{"formula": "amorphous InGaZnO4 (cooled at 270 K/ps)", "case": "H atom (of a hydroxyl; nearest O at 1.022 and 1.55 Å; its O has Ga at 1.87 Å (which has 4 O), In at 2.14 Å (6 O)) at interstitial H (charge +1; as a hydroxyl; nearest metals Ga at 2.3 Å, Zn at 2.5 Å, Zn at 2.7 Å, In at 2.8 Å and In at 3.5 Å)", "xc": "r2SCAN", "remark": "such values missed their lab check, which had only other elements; a learned potential made the glass; includes a lasting rearrangement of the glass", "nuclear quadrupole coupling constant C_Q of ²H [MHz]": 0.148, "electric-field-gradient (EFG) asymmetry η": 0.13}